{"compound": "Ni-Al compound Ni₂Al₃", "space_group": "P-3m1", "system": "substitutional Y impurity at the Ni site", "method": "r²SCAN", "magnetic moment of Y [μB]": 0, "relaxation volume [Å³]": 15.4, "shortest Y-Ni distance [Å]": 2.68, "shortest Y-Al distance [Å]": 2.75}